| compound | symmetry | case | theory | remark | result | lab value |
|---|---|---|---|---|---|---|
| W4Mo2Ir3Ag3 | Pm | - | PET-OMAD-S (machine-learned potential) | - | G$_{VRH}$ 107.6 GPa; Young's modulus (Voigt–Reuss–Hill average) 284.7 GPa; VRH Poisson's ratio 0.323; longitudinal acoustic velocity (polycrystalline average) 4.963 km/s; S-wave velocity of the polycrystalline material 2.538 km/s; θ$_D$^el 342.2 K | - |
| ZnPbO2 | P4mm | -1% uniaxial strain along [100] | rev-vdW-DF2 | doubtful | hole effective mass m$_h$* harmonically averaged over directions 0.882 mₑ | - |
| cubic NaDyPd$_6$O$_8$ | Pm$\bar{3}$, cubic | - | SevenNet-l3i5 (machine-learned potential) | - | E$_f$ -1.09 eV atom⁻¹ | - |
| monoclinic scandium tantalate | P2$_1$/c, monoclinic | (001) in-plane biaxial strain of -3.6% | PET-OMat-S (machine-learned potential) | - | mean atomic volume 11.6 Å^3/atom | - |
| tetragonal lutetium tantalate | P$\bar{4}$m2, tetragonal | - | GGA-PBEsol | doubtful | conduction-band effective mass 0.65 mₑ | - |
| Pt2Mo-type VNi$_2$ | Immm, orthorhombic | (100) in-plane biaxial strain of -1.5% | MEAM (force field) | doubtful: it relaxed to a cell whose proportions differ from the given one's by over 8% | E(ε) − E(0) 6.935 meV per atom; ⟨σ$_∥$⟩ (tension positive) -6.128 GPa | - |
| cubic RbNaSe | F$\bar{4}$3m, cubic | - | HSE06@PBE | - | calculated smallest valence-to-conduction band gap at the same k-point 2.751 eV | - |
| trigonal TiPt$_2$Se$_6$ | P$\bar{3}$m1, trigonal | [1$\bar{1}$00] axis strained uniaxially by -1.2% | GFN1-xTB (tight binding) | - | mean atomic volume 18.6 Å^3/atom | - |
| tetragonal Fe$_2$RuNi$_2$ | I4mm, tetragonal | - | PET-OMat-S (machine-learned potential) | - | E$_f$ 0.06 eV atom⁻¹ | - |
| monoclinic In$_3$Cu$_5$O$_4$ | Cm, monoclinic | - | rev-vdW-DF2 | - | mean atomic volume 16.1 Å^3/atom | - |
| TiP-type hafnium phosphide | - | - | MACE-MPA-0 (machine-learned potential) | - | E$_f$ -1.27 eV atom⁻¹ | - |
| tetragonal Co$_2$GaSn | P4/mmm, tetragonal | under 6 GPa | GGA-PBE | - | mean atomic volume 13.4 Å^3/atom | - |
| rhombohedral Hg$_2$AsF | R3m, rhombohedral | under 10 GPa | MACE-MPA-0 (machine-learned potential) | - | mean atomic volume 17.2 Å^3/atom | - |
| trigonal Pb$_2$Mo$_3$C$_3$Sn$_2$ | P3m1, trigonal | - | GGA-PBE | - | calculated bandgap energy 0.00 eV | - |
| rhombohedral ReSSe | R3m, rhombohedral | - | TPSS | doubtful: it includes the strain energy of another functional's geometry | E$_f$ -0.15 eV atom⁻¹ | - |
| Ti2HfO5 | Cm | +1.2% biaxial strain in the (001) plane | GFN1-xTB (tight binding) | - | mean atomic volume 10.9 Å^3/atom | - |
| triclinic Na$_2$ZnSnO$_4$ | P$\bar{1}$, triclinic | - | PBE+D3(BJ) | doubtful: it includes the strain energy of another functional's geometry | E$_f$ -1.72 eV atom⁻¹ | - |
| hexagonal niobium phosphide | P$\bar{6}$m2, hexagonal | - | PBE+rVV10L | - | mean atomic volume 16.0 Å^3/atom | - |
| orthorhombic barium monogermanide | Cmcm, orthorhombic | - | GGA-PBEsol | - | E$_f$ -0.65 eV atom⁻¹ | - |
| rock-salt chromium nitride | - | - | GGA-PBE | not the ground state; doubtful | E$_f$ -0.35 eV atom⁻¹ | formation enthalpy -29.8 kcal/mol (298 K) |
| rock-salt rubidium fluoride | - | - | GGA-PBEsol | - | mean high-frequency relative permittivity 2.143; orientationally averaged refractive index in the long-wavelength limit 1.464; birefringence (n$_e$ − n$_o$) 0.000 | electronic permittivity 1.9 (table mostly at 300 K), refractive index 1.39 (rocksalt, single crystal) |
| monoclinic Pd$_2$Au$_3$Ag | C2/m, monoclinic | (001) in-plane biaxial strain of -0.5% | r2SCAN meta-GGA | - | largest Au–ligand distance in the first coordination shell 2.894 Å; out-of-plane strain normal to (001) 0.531 % | - |
| tetragonal ScLuIn$_2$O$_6$ | I$\bar{4}$2m, tetragonal | - | r2SCAN meta-GGA | - | crystal density 7.059 g/cm3; mean nearest-neighbour (NN) spacing 2.120 Å; a-axis lattice constant 5.707 Å; lattice parameter c 7.881 Å; mean bond length between the In site and its 6 nearest neighbours 2.102 Å | - |
| LuNbSe$_4$ | - | 2D sheet, uniaxial strain ε$_{yy}$ = +0.75%, y in-plane and ⊥ shortest lattice vector | PET-OMat-S (machine-learned potential) | - | E(ε) − E(0) 0.373 meV per atom; uniaxial membrane stress (negative in compression) 0.384 N/m | - |